{"compound": "Na2 Ni1 O2 Se2 Sr2", "space_group": "I4/mmm", "method": "PBEsol", "elastic Debye temperature [K]": 335.6}
{"compound": "Ag4 As2 Ca1", "space_group": "R-3m", "system": "cell parameters taken from Ag4CaSb2", "method": "PBEsol", "remark": "without LO-TO splitting", "highest zone-center phonon [cm⁻¹]": 144}
{"compound": "Ge1 S2", "space_group": "Fdd2", "method": "rVV10", "calculated smallest direct gap [eV]": 2.424}
{"compound": "Br4 Cu2 K1 Li1", "space_group": "I222", "method": "HSE06", "volume [Å³ per atom]": 29.4}
{"compound": "ZrS2", "space_group": "P63mc", "system": "+3.6% uniaxial strain along [0001], other dimensions held", "method": "HSE06+D3", "calculated smallest direct gap [eV]": 2.586, "energy relative to the unstrained cell [meV/atom]": 1.298, "uniaxial stress, positive in tension [GPa]": 0.583}
{"compound": "FrLuTe2", "space_group": "P63/mmc", "method": "optB86b-vdW", "volume [Å³ per atom]": 38.1}
{"compound": "Fe1 In1 Mn2", "space_group": "F-43m", "method": "HSE06", "remark": "not the ground state; doubtful", "shear modulus (Hill average) [GPa]": 35.78, "Young's modulus (Hill average) [GPa]": 92.82, "elastic constant C11 [GPa]": 88.21, "elastic constant C12 [GPa]": 70.13, "elastic constant C44 [GPa]": 80.99, "Poisson's ratio (Hill average)": 0.297}
{"compound": "Pb1 S1 Se1 Sn2 Te1", "space_group": "I4mm", "method": "r2SCANh+SOC", "calculated smallest direct gap [eV]": 0.334}
{"compound": "As1 In6 P4 Sb1", "space_group": "Cm", "system": "-3% (010) biaxial strain", "method": "SevenNet-0 (machine-learned potential)", "lowest optical phonon at the zone centre (negative if imaginary) [cm⁻¹]": 38.92}
{"compound": "As2 Ga3 In2 P3", "space_group": "R3m", "system": "+0.5% (11-20) biaxial strain", "method": "HSE03", "volume [Å³ per atom]": 23.8}
{"compound": "Si6MoWCo4", "space_group": "I4/mmm", "method": "PBEsol", "remark": "doubtful: the cell is unstable against strain in DFT", "elastic constant C11 [GPa]": 305.5, "elastic constant C12 [GPa]": 194.4, "elastic constant C13 [GPa]": 192.5, "elastic constant C33 [GPa]": 359.4, "elastic constant C44 [GPa]": 73.22}
{"compound": "Ca1 Mg2 Pt3", "space_group": "P4/mmm", "system": "cell parameters taken from CaMg2Au3", "method": "HSE06", "lowest optical phonon at the zone centre (negative if imaginary) [cm⁻¹]": 49.83}
{"compound": "Cl6 K1 Sr1 Tl1", "space_group": "P312", "method": "PBEsol", "elastic constant C33 [GPa]": 11.48, "elastic constant C44 [GPa]": 5.64, "Poisson's ratio (Hill average)": 0.332, "longitudinal speed of sound in a polycrystal [km/s]": 2.514, "transverse speed of sound in a polycrystal [km/s]": 1.259, "elastic Debye temperature [K]": 131.8}
{"compound": "Ag1 Cu1 Mg1 S2", "space_group": "Pccm", "system": "under 1.5 GPa", "method": "HSE06", "remark": "without LO-TO splitting", "highest zone-center phonon [cm⁻¹]": 390}
{"compound": "Ge1 In6 N8 Zn1", "space_group": "P-42m", "method": "PBEsol", "volume [Å³ per atom]": 14.4}
{"compound": "Mg2Te3O", "space_group": "P21", "method": "DD-PBE0", "calculated band gap [eV]": 1.63}